ωB97M-V//ωB97X-D3(BJ) predicts that gaseous Co(Me-amd)2 (Me-amd: N,N'-dimethylacetamidinate) has a lowest-energy spin multiplicity of 4.